DFT results

A neutral Zr antisite on the Nb site (site 1 of 2) in rhombohedral ZrNb3C4 (R-3m, No. 166) (32-atom cell, μi = μi(pure element)) was studied in GGA-PBEsol, where its E_form equals -0.53 eV. the monoclinic Au2CuSn3(100) surface (C2/m, No. 12) (film thickness 6.5 Å) was studied in GGA-PBEsol, where its density of states N(E) averaged over approximately EF ± 0.2 eV equals 0.444 states/eV per atom. Within HSE, a Sn-for-Mo substitution in trigonal molybdenum mononitride (P3m1, No. 156) (sublattice concentration 1/18) is found to have a density of states N(E) averaged over approximately EF ± 0.4 eV of 0.420 states/eV per atom. the tetragonal ruthenium monoboride(100) surface (I41md, No. 109) (film thickness 8.5 Å) was studied in r²SCAN, where its electron work function equals 4.60 eV. Within GGA-PBEsol, a sheet of Bi2Sb2S3Se3 (Pmc21) (1 layer) is found to have a theoretical bandgap of 0.88 eV. A vanadium-for-Cr substitution in orthorhombic chromium pentafluoride (Pbcm, No. 57) (sublattice concentration 1/4) was studied in r²SCAN+rVV10 (remark: doubtful), where its theoretical maximum gap around the Fermi energy equals 1.106 eV and its theoretical HOMO-LUMO gap equals 0.600 eV. monoclinic Mo2SSe2Te (Cm, No. 8) was studied in HSE06+D3, where its theoretical Eg^dir equals 1.711 eV. Within r²SCAN+D3(BJ)-ATM, orthorhombic barium sulfate (Pnma, No. 62) is found to have an E_f of -2.51 eV atom⁻¹. Experimentally, BaSO4 (Pnma) has a formation enthalpy of -1473.2 kJ/mol (298 K). Within N12, Sb substituting for Te (next to 1 Hg and 3 Zn) in HgZn3SeTe3 (P3m1) (1 in 12) is found to have an energy of substitution of 1.15 eV. A (001)-oriented slab of IrRh2 (approximately 11 Å thick) was studied in OFR2, where its density of states N(E) averaged over approximately EF ± 0.2 eV equals 1.278 states/eV per atom. Hf3Ti2In3 (P63/mcm) was studied in HSE, where its density of states N(E) averaged over approximately EF ± 0.4 eV equals 0.728 states/eV per atom. Within r²SCAN, monoclinic Ca2Cu7Al3 (P2/m, No. 10) is found to have a lattice parameter a of 5.182 Å, a b-axis lattice constant of 4.095 Å and a c-axis lattice parameter of 8.891 Å.